Formula & Symmetry & System & Method & Remark & Net spin on all the Si atoms [electrons] & Net spin on all the Sn atoms [electrons] & Net spin on all the Te atoms [electrons] \\
\hline
diamond cubic Si & Fd-3m & Sn on Si's site next to Te on Si's site, charge +1, spin 1/2, about C3v symmetry & DD-PBE0 on HSE06 geometries & probably depends on the cell's size & 0.94 & 0.04 & 0.02 \\